formula  case  method  remark  FWHM at 0 K of the luminescence from hole capture by a centre of charge -2 [eV]
monoclinic HfO₂  complex of an O vacancy and Sn replacing Hf, O site type: 3 × Hf at mean 2.08 Å, spin polarization 1 μB at q = -1 and 0 μB at q = -2  DFT (r2SCAN)  the host also self-traps holes; such values missed their lab check  0.45